Am4Br6O (P63mc, no. 186) by r²SCAN+rVV10 => u_rms of Am along c at 298 K 0.128 Å, r.m.s. amplitude of thermal vibration of Am transverse to the c-axis at T = 298 K 0.124 Å, u_rms of O along c at 298 K 0.118 Å, r.m.s. amplitude of thermal vibration of O transverse to the c-axis at T = 298 K 0.109 Å, u_rms of Br along c at 298 K 0.137 Å, r.m.s. amplitude of thermal vibration of Br transverse to the c-axis at T = 298 K 0.130 Å
Cd3BeO4 (Pmn21) by r2SCAN => rms displacement of Cd along the a axis at 298 K 0.104 Å, rms displacement of Cd along the b axis at 298 K 0.101 Å, u_rms of Cd along c at 298 K 0.110 Å, rms displacement of Be along the a axis at 298 K 0.090 Å, rms displacement of Be along the b axis at 298 K 0.088 Å, u_rms of Be along c at 298 K 0.090 Å
N2Sc4Se3 (C2/m, no. 12) by r2SCAN => rms displacement of Se along the a axis at 298 K 0.081 Å, rms displacement of Se along the b axis at 298 K 0.073 Å, u_rms of Se along c at 298 K 0.090 Å
strontium cobalt vanadate (I41cd, no. 110) by r²SCAN+U => u_rms of Sr along c at 298 K 0.112 Å, r.m.s. amplitude of thermal vibration of Sr transverse to the c-axis at T = 298 K 0.106 Å, u_rms of Co along c at 298 K 0.072 Å, r.m.s. amplitude of thermal vibration of Co transverse to the c-axis at T = 298 K 0.079 Å, u_rms of V along c at 298 K 0.073 Å, r.m.s. amplitude of thermal vibration of V transverse to the c-axis at T = 298 K 0.069 Å
CuMgO4V (Cmcm, no. 63) by r2SCAN => rms displacement of Cu along the a axis at 298 K 0.193 Å, rms displacement of Cu along the b axis at 298 K 0.135 Å, u_rms of Cu along c at 298 K 0.099 Å, rms displacement of Mg along the a axis at 298 K 0.083 Å, rms displacement of Mg along the b axis at 298 K 0.082 Å, u_rms of Mg along c at 298 K 0.076 Å
Sr8V6O19 (C2) by r²SCAN+U => rms displacement of Sr along the a axis at 298 K 0.080 Å, rms displacement of Sr along the b axis at 298 K 0.076 Å, u_rms of Sr along c at 298 K 0.080 Å, rms displacement of V along the a axis at 298 K 0.058 Å, rms displacement of V along the b axis at 298 K 0.061 Å, u_rms of V along c at 298 K 0.058 Å
Ba5Nb3O3F20 (P63/m) by r2SCAN => u_rms of F along c at 298 K 0.121 Å, r.m.s. amplitude of thermal vibration of F transverse to the c-axis at T = 298 K 0.136 Å
As4In2Sr3 (C2/c, no. 15) by r²SCAN+rVV10 => rms displacement of As along the a axis at 298 K 0.100 Å, rms displacement of As along the b axis at 298 K 0.092 Å, u_rms of As along c at 298 K 0.118 Å
angelellite (As2Fe4O11) by r²SCAN+U => rms displacement of Fe along the a axis at 298 K 0.066 Å, rms displacement of Fe along the b axis at 298 K 0.069 Å, u_rms of Fe along c at 298 K 0.077 Å, rms displacement of As along the a axis at 298 K 0.067 Å, rms displacement of As along the b axis at 298 K 0.060 Å, u_rms of As along c at 298 K 0.060 Å
O7SrV2Zn (P21/c, no. 14) by r2SCAN => rms displacement of Sr along the a axis at 298 K 0.091 Å, rms displacement of Sr along the b axis at 298 K 0.078 Å, u_rms of Sr along c at 298 K 0.093 Å, rms displacement of Zn along the a axis at 298 K 0.095 Å, rms displacement of Zn along the b axis at 298 K 0.095 Å, u_rms of Zn along c at 298 K 0.080 Å
scheelite-type holmium orthovanadate by r2SCAN => u_rms of Ho along c at 298 K 0.062 Å, r.m.s. amplitude of thermal vibration of Ho transverse to the c-axis at T = 298 K 0.066 Å, u_rms of V along c at 298 K 0.069 Å, r.m.s. amplitude of thermal vibration of V transverse to the c-axis at T = 298 K 0.058 Å, u_rms of O along c at 298 K 0.081 Å, r.m.s. amplitude of thermal vibration of O transverse to the c-axis at T = 298 K 0.081 Å
Au2SSe (Cm, no. 8) by r²SCAN+rVV10 => rms displacement of S along the a axis at 298 K 0.131 Å, rms displacement of S along the b axis at 298 K 0.107 Å, u_rms of S along c at 298 K 0.118 Å